Formula & Case & Functional & d$_{min}$(N_ads-La_surf) [angstrom] & d$_{min}$(H_ads-La_surf) [angstrom] & d$_{min}$(Si_ads-O_surf) [angstrom] & Largest Δr(Si–H) upon adsorption [angstrom] & Largest Δr(Si–N) upon adsorption [angstrom] & Largest Δr(C–N) upon adsorption [angstrom] \\
\hline
SiH(NMe2)3 adsorbed on bare hexagonal La2O3(0001) & coverage 0.83 per nm², intact & r2SCAN+rVV10 & 2.82 & 2.52 & 1.67 & 0.231 & 0.092 & 0.018 \\